DFT results

transition-state theory on HSE06-D3(BJ)//r²SCAN+rVV10 gives the reaction SiH4(g) → SiH3* + H* (dissociative adsorption; SiH3 goes to the Ge atom and H to the Si atom) at the two atoms of one dimer (bare Si and bare Ge) on 2×1 reconstruction of the clean Si(001) surface (2.36 nm² surface cell) (remark: r2SCAN+rVV10 missed its lab check on barriers) a common logarithm of the barrier-crossing frequency per free site, in s⁻¹, from the gas at 1 Torr and 400 °C of 3.6, a common logarithm of the barrier-crossing frequency per free site, in s⁻¹, from the gas at 1 Torr and 600 °C of 3.5, a common logarithm of the barrier-crossing frequency per free site, in s⁻¹, from the gas at 1 Torr and 800 °C of 3.5, a common logarithm of the barrier-crossing frequency per free site, in s⁻¹, from the gas at 1 Torr and 1000 °C of 3.5, a log10 of the rate constant in s⁻¹ from the adsorbed state at 400 °C of 9.1 and a log10 of the rate constant in s⁻¹ from the adsorbed state at 600 °C of 9.9. transition-state theory on HSE06-D3(BJ)//r²SCAN+rVV10 gives the reaction N-AlMe2* + H → N-AlMe(CH2)* + H2 (hydrogen abstraction by a radical; following N-H* + AlMe3 → N-AlMe2* + CH4; the grafted Al is bonded to one N and one NH2 of the surface) on AlN(10-10) slab whose top Al atoms each carry one NH2 and whose top N atoms each carry one H (0.93 nm² supercell) (remark: not checked against measurements) a common logarithm of the reaction rate in s⁻¹ per open site under 1 Torr of reactant gas at 100 °C of 3.3, a common logarithm of the reaction rate in s⁻¹ per open site under 1 Torr of reactant gas at 200 °C of 3.7, a common logarithm of the reaction rate in s⁻¹ per open site under 1 Torr of reactant gas at 300 °C of 4.0 and a common logarithm of the reaction rate in s⁻¹ per open site under 1 Torr of reactant gas at 400 °C of 4.1.